DFT results

r2SCAN predicts that the (0001) surface of Sc4N3 (R-3m) has a surface energy σ of 1.69 J m-2. r2SCAN predicts that Ti2NbSn (Fm-3m) (remark: the magnetic order is undecided) has a maximum local moment m_max of 0.43 μB, a magnetization of 0.00 T, a Fermi-level spin polarization magnitude of 0.00 % and a FM stabilisation energy against the most favourable competing order of -1 meV per magnetic atom.